DFT results

PBEsol on HSE06 geometries run on wurtzite AlN (P6_3mc, #186), (Ga(Al)–v(N)) defect complex, charge 0, spin 1/2, about C1 symmetry, nucleus: N with 4 Al at 1.87 to 1.89 Å, 4.44 Å from the atom with the most spin finished: isotropic hyperfine parameter A_iso of ¹⁴N = 16.4 MHz, ¹⁴N dipolar HFCC A_dip (A∥ = A_iso + 2A_dip) = 1.73 MHz, C_Q(¹⁴N) = 0.18 MHz, N↑ − N↓ in the atom's Voronoi cell = 0.040 electrons
r²SCAN run on gold segregated at the Mo(001)∥TiN(001) coincidence interface, solute coverage 1 atom per 0.79 nm², 8:9 coincidence cell, 45° rotation, TiN strained -0.7% and -0.7% (remark: not checked against measurements; an idealized interface, with no sites tried inside the TiN) finished: surface segregation energy E_seg^surf relative to substitution in bulk Mo, solute on the TiN fracture surface (negative if bound) = -0.48 eV
HSE run on HfZrO4 (Pc, #7), (Al(Hf)–H(i)) defect complex, polar orthorhombic phase, Hf and Zr in alternate (001) planes, charge +1, spin 1/2, about C1 symmetry, nucleus: H with 1 O at 0.98 Å and 1 Zr at 2.45 Å, part of the defect, 3.08 Å from the atom with the most spin (remark: a lower, rearranged state exists) finished: smallest-magnitude principal value of the ¹H hyperfine tensor = 0.08 MHz, ¹H A-tensor principal component of second-largest magnitude = -6.12 MHz, ¹H principal hyperfine coupling constant (largest in magnitude) = 9.55 MHz
r²SCAN run on amorphous In2O3 (a-In2O3), O atom (bonded to 4 In; 3.35 Å from the defect) at interstitial H (charge -1; as a hydroxyl; nearest metals In at 2.3 Å, In at 2.7 Å, In at 2.7 Å, In at 2.8 Å and In at 3.1 Å) (remark: such values missed their lab check; a learned potential made the glass; it may ionize in a larger cell; metals trap two of the electrons, and in HSE06 such forms are almost never as stable as charge +1; includes a lasting rearrangement of the glass; the sign means little, as η is near 1) finished: ¹⁷O quadrupolar coupling constant C_Q = 2.53 MHz, EFG asymmetry parameter η = 0.99